PBEsol+D3 run on high-pressure Ama2 LiBH4, Ge(B) center, 1/8 substitution finished: total spin magnetic moment of the cell = 1 μB, largest atomic spin magnetic moment = 0.127 μB
MS0 run on Li2MgCoF6 (R3), Zn substituting for Li (6-fold site), 1 in 8 finished: total spin magnetic moment of the cell = 11 μB, largest atomic spin magnetic moment = 2.685 μB